* one added water molecule (whole or as two hydroxyls) in amorphous Ga-Zn oxide (Ga:Zn = 1:2), mean over sites beside voids: DD-PBE0 (remark: a learned potential made the glass; not checked against measurements, and a related check on crystals missed) energy of two hydroxyls relative to the intact molecule -0.47 eV